{"formula": "C8Si7Sn", "sg": "R3m, #160", "xc": "DFT (r2SCAN)", "electron effective mass [m_e]": 0.54}
{"formula": "MnTe4Ti", "sg": "P-3m1, #164", "xc": "hybrid DFT (HSE06)", "largest spin moment on one atom [μB]": 3.793}
{"formula": "BiO9ScSn2Sr2", "sg": "Cmmm, #65", "xc": "DFT (PBEsol)", "onset of strong absorption (10 per μm) [eV]": 2.985, "reflectance at 589 nm [%]": 19.38, "refractive index at 589 nm": 2.573, "extinction coefficient at 589 nm": 0.000, "refractive index at 193 nm": 2.169, "extinction coefficient at 193 nm": 1.250}
{"formula": "PdPt7", "sg": "Fm-3m, #225", "case": "ε_biax = +2.25% in the (001) plane", "xc": "DFT (PBEsol)", "volume [Å³/atom]": 15.1}